Computed values

Crystal  Symmetry  Case  Functional  Remark  Result
clean Ru(0001) surface  -  bis(ethylcyclopentadienyl)ruthenium adsorbed on a full inhibitor layer of trimethylamine (bound by NMe3 → C3H8N* + ½ H2; 3.2 per nm²), less one molecule per cell,, surface cell area 1.57 nm², p = 10 Pa  transition-state theory on rev-vdW-DF2//r2SCAN+rVV10  not checked against measurements; with estimated vibrations  log10(θ) at adsorption-desorption equilibrium for the intact molecule, 250 °C, reactions ignored -7.3
N-adsorbed Ir(111) (θ = 5.2 N/nm², initially adsorbate-free surface)  -  reaction NH3(g) → N(surface) + 3/2 H2(g), surface unit cell of 0.76 nm²  RPBE//r2SCAN+rVV10  r2SCAN+rVV10 missed its lab check  average ΔE of reaction over the coverage range from zero to the present coverage 1.10 eV
CH3CH2CH2CH2* → CH3CH2CHCH2* + H* on Rh(211)  -  -  r2SCAN+rVV10//rev-vdW-DF2  the same calculation in rev-vdW-DF2 missed its lab check; the slab's lower magnetic state isn't used  energy barrier for the surface reaction from the adsorbed initial state 0.04 eV
gas-phase reaction Ir(Me-amd)(CO)2 → Ir(CO)2 + Me-amd  -  Me-amd: N,N'-dimethylacetamidinate  rev-vdW-DF2//PBE0-D3(BJ)  not checked against measurements; spin-orbit coupling is treated only roughly  molar enthalpy of reaction at 298 K 419.8 kJ mol⁻¹
Si36N22C28H54 model of a-SiCN:H at 39 at% H  -  reaction Si-CH3 + HCl → Si-Cl + CH4 of one molecule with one Si-CH3 bond, attack at the Si of one SiN2C2 unit, 1.86 Å bond taken as typical, leaving C attached to 3 H and 1 Si at 110°, 110° and 113° to this bond  r2SCAN+rVV10  the glass is a bond-switching model  ΔE_ZPE (free gas + empty glass → pre-reactive complex) 0.05 eV; ZPE correction to the reaction energy (relative to the free gas and the empty glass, by-product removed to the gas phase) 0.08 eV
clean Mo(110) surface  -  MoOCl4 adsorbed on a full inhibitor layer of acetylacetone (enol) (bound by Hacac → C5H7O2* + ½ H2; 3.3 per nm²), 1.54 nm² surface unit cell  r2SCAN+rVV10  the adsorbed precursor is ionized, so this holds only at about one per cell  smallest separation between an O atom of the molecule and an H atom of an inhibitor 2.07 Å; h(Mo) of the precursor above the uppermost heavy atom of the unperturbed layer 1.9 Å; net charge of the adsorbed molecule by Bader charge analysis -0.92 e
aq. HO2⁻ oxidation of Ge(SiH3)2F-SiH3 (Ge-Si bond, cluster model for SiGe)  -  microsolvated by 3 additional H2O, c(etchant) = 1 mol/L, oxidation in multiple steps  LC-ωPBE-D3(BJ)/SMD//B3LYP-D4  this method missed its lab check; the change with temperature is unreliable; ωB97M-V's barriers for Ge and SiGe are far above those from measured etch rates  log10(k_Eyring/s⁻¹) per bond at 80 °C with 1 mol/L etchant 1.7
W(110) with 0.9 I/nm² on the terrace  -  etch step *WI3 + *I → WI4(g) (the W is an adatom, and takes I from the terrace), surface unit cell of 1.13 nm²  rev-vdW-DF2//r2SCAN+rVV10  not checked against measurements; the open-shell product is less sure  product desorption energy, starting from its lowest-energy adsorption mode found 7.18 eV
tungsten(V) chloride (WCl5)  C2/m  -  r2SCAN+rVV10//rev-vdW-DF2  not checked against measurements; open d shells are described poorly without a U  harmonic formation enthalpy at 298 K relative to solid W and gaseous Cl2 at 1 bar -1.086 eV per atom
metallic silver (Ag)  Fm-3m  hop of a single W impurity into an adjacent Ag vacancy, hop length 2.9 Å, hop vector (0, 0.5, 0.5) in units of the lattice vectors a, b, c  RPBE + a wind-force scattering model  the same calculation in r2SCAN missed its lab check; the functionals differ widely; not relaxed in its magnetic state  electron-wind parameter K = ρZ_wind for I ∥ jump vector, counted negative when the wind drives the atom along the electron flow -605 uOhm cm
gaseous W(OH)3⁻  -  anion of: trihydroxotungsten  ωB97M-V//ωB97X-D3(BJ)  -  2S+1 (ground state) 3
non-crystalline SiO2 with 4.1 surface OH groups per square nanometer  -  (dimethylamino)trimethylsilane adsorbed, surface cell area 1.45 nm², p = 10 Pa  transition-state theory on r2SCAN+rVV10  not checked against measurements; one patch of a glass that a learned potential made; the slab has a lower form  log10(θ) at adsorption-desorption equilibrium for the intact molecule, 250 °C, reactions ignored -4.5
gaseous TiH(OMe)3  -  -  PBE0-D3(BJ)  -  coordination bond length Ti-H, central atom to ligand 1.700 Å; coordination bond length Ti-O, central atom to ligand 1.771 Å; intrinsic atomic orbital charge on the central Ti 1.35 e; q_Bader(Ti), central atom 2.19 e
amorphous In-Ga-Zn oxide (In:Ga:Zn = 2:3:1)  -  O atom (bonded to 3 In; 3.90 Å from the defect) at interstitial H (charge -1; as H on metal; nearest metals In at 1.8 Å, Ga at 1.8 Å, Zn at 2.8 Å, Ga at 3.0 Å and In at 3.1 Å)  HSE06 on r2SCAN geometries  such values missed their lab check; a learned potential made the glass; usually not the lowest form at this charge  ¹⁷O quadrupole coupling constant (C_Q) 5.71 MHz
the gas-phase dissociation MoOCl(NH2)⁻ → MoO(NH2)⁻ + Cl  -  -  ωB97M-V//ωB97X-D3(BJ)  not checked against measurements  E_diss at 0 K 5.08 eV
the 180° domain wall on (11-20) in wurtzite ZnO  -  the armchair inversion boundary, at -2% biaxial strain across the polar axis  HSE06 on r2SCAN+rVV10 geometries  not checked against measurements; small changes of the gap are unreliable  calculated bandgap energy (of a single domain, on the supercell's k-mesh) 2.5 eV; calculated bandgap energy (with the walls, on the supercell's k-mesh) 2.5 eV; VBM energy measured from the VBM of a single domain 0.03 eV; CBO relative to a single domain 0.05 eV